Si (elemental silicon), Hf interstitial defect (Hf_i), charge 0, spin 1, about C3v symmetry, nucleus: Si with 4 Si at 2.31 to 2.36 Å, 4.83 Å from the atom with the most spin, mean of 3 alike; HSE06 (remark: the ground state is unsure; sensitive to the k-mesh; the isotropic part lacks core polarization); ²⁹Si principal hyperfine coupling constant (smallest in magnitude) -13.8 MHz; middle principal silicon-29 HFC value by magnitude -13.9 MHz; largest-magnitude principal value of the ²⁹Si hyperfine tensor -15.1 MHz
4H-carborundum [P6_3mc, #186], H-vacancy pair (H_i–V_Si), 4H polytype, charge 0, spin 3/2, on the hexagonal site of Si, about C3v symmetry, nucleus: Si with 4 C at 1.88 to 1.89 Å, 4.61 Å from the atom with the most spin, mean of 3 alike; HSE06 (remark: a state with opposed spins is lower; not HSE06's ground state; the isotropic part lacks core polarization); ²⁹Si principal hyperfine coupling constant (smallest in magnitude) -1.35 MHz; middle principal silicon-29 HFC value by magnitude -1.43 MHz; largest-magnitude principal value of the ²⁹Si hyperfine tensor -2.74 MHz
beta-Si3N4 [P63/m], Mn on Si's site, charge 0, spin 3/2, about Cs symmetry, nucleus: Si with 4 N at 1.73 to 1.75 Å, 3.1 Å from the atom with the most spin, mean of 2 alike; HSE06 (remark: the isotropic part lacks core polarization); ²⁹Si principal hyperfine coupling constant (smallest in magnitude) -6.82 MHz; middle principal silicon-29 HFC value by magnitude -7.00 MHz; largest-magnitude principal value of the ²⁹Si hyperfine tensor -9.68 MHz